Simulation summary

amorphous InGaZnO4 of low density (5.53 g/cm³), O atom (bonded to 1 In, 1 Ga and 1 Zn; 3.68 Å from the defect) at an O vacancy (charge 0; the missing O was bonded to 1 In, 1 Ga and 1 Zn; nearest metals Zn at 1.4 Å, Ga at 1.7 Å, In at 1.9 Å, Zn at 2.8 Å and Zn at 3.4 Å)
functional: HSE06 on r²SCAN geometries
remark: such values missed their lab check; a learned potential made the glass
¹⁷O quadrupole coupling C_Q (eQV_zz/h): 4.26 MHz